triclinic barium tungsten rhenium oxide Ba₂WRe₂O₁₂ in P1̄ by DFT-r2SCAN → calculated density 5.50 g cm⁻³, signed distance to the hull of all other phases (positive above) 26 meV per atom, cohesive energy 6.02 eV/atom